ZnSiN2 (space group R3m), +1.6% biaxial strain in the (0001) plane; PBE+D3(BJ); theoretical band gap 0.55 eV